{"formula": "La₂Ir₃GeSi₄", "sg": "P4̄m2, no. 115", "case": "at 1.5 GPa", "xc": "DFT (r2SCAN)", "atomic volume [Å3/atom]": 17.9}
{"formula": "Sr₂Cu₂ZnO₂Se₂", "sg": "I4/mmm, no. 139", "xc": "GAM", "atomic volume [Å3/atom]": 18.4}
{"formula": "Sr2Pt3AuGa4", "sg": "P-4m2", "xc": "MACE-MPA-0 (machine-learned potential)", "atomic volume [Å3/atom]": 20.8}
{"formula": "NbWMo₂Co₁₂", "sg": "P6̄m2, no. 187", "xc": "DFT-PBEsol", "atomic volume [Å3/atom]": 11.2}
{"formula": "ordered Hf₀.₅Zr₀.₅Pt₆In", "sg": "I4/mmm, no. 139", "case": "+4.5% biaxial strain in the (110) plane", "xc": "DFT-PBEsol", "atomic volume [Å3/atom]": 16.4}
{"formula": "NiSiP2", "sg": "Ima2", "xc": "DFT-PBEsol", "atomic volume [Å3/atom]": 16.6}
{"formula": "MnAl", "sg": "P4/mmm, no. 123", "xc": "PET-OMat-S (machine-learned potential)", "atomic volume [Å3/atom]": 13.3}
{"formula": "CaAg₆Sn₂", "sg": "P4/mmm, no. 123", "xc": "DFT-PBEsol", "atomic volume [Å3/atom]": 20.7}
{"formula": "Mg2Au5P2", "sg": "P4/mmm", "xc": "r2SCAN+rVV10", "atomic volume [Å3/atom]": 17.6}
{"formula": "CuAu5In2", "sg": "Pmm2", "case": "-2% biaxial strain in the (010) plane", "xc": "DFT-PBEsol", "atomic volume [Å3/atom]": 17.2}
{"formula": "Sc₃Ti₅N₈", "sg": "R3̄m, no. 166", "xc": "SOGGA", "atomic volume [Å3/atom]": 9.8}
{"formula": "InGa3Al4N8", "sg": "R3m", "xc": "MACE-MPA-0+D3(BJ) (machine-learned potential)", "atomic volume [Å3/atom]": 11.4}